compound; symmetry; case; measured; method; remark; result
chalcopyrite copper gallium diselenide; No. 122; -; band gap 1.72 eV (chalcopyrite); HSE06; -; theoretical E_gap 1.4 eV
trigonal SrGaSiH; No. 156; +2% biaxial strain in the (0001) plane, other dimensions held; -; PBE0@PBE; -; theoretical E_gap 1.3 eV
B3 aluminum phosphide; -; +2.4% uniaxial strain along [001]; -; PBEsol; -; electron band mass 0.32 mₑ
InN (indium nitride); -; -; band gap 0.67 eV (direct); r2SCAN; doubtful: so small a gap may close between the k-points; theoretical E_gap 0.1 eV
cubic Ba2RuTaO6; No. 225; -; -; LDA; -; net spin moment 0.1 Bohr magnetons per atom
CaF2-type platinum dialuminide; -; +1.6% biaxial strain in the (110) plane; unstrained PtAl2 (Fm-3m): density 7.963 g/cm³ (X-ray); PBEsol; -; "calculated density 7.975 g/cc; average distance from each atom to its closest neighbor 2.554 angstrom; minimum first-shell distance around Pt 2.554 angstrom; maximum distance from Pt to its first-shell neighbors 2.574 angstrom; strain perpendicular to the (110) plane -2.001 %"
rock salt barium oxide; No. 225; -; bulk modulus 74.06 GPa (298 K, isothermal); LDA; -; bulk modulus K 86 GPa
cubic InSe (indium monoselenide); No. 225; on the lattice of InTe; -; PBEsol; -; "DOS within ~0.2 eV of EF 0.600 states/eV per atom; average vF 7.106 10⁵ m/s"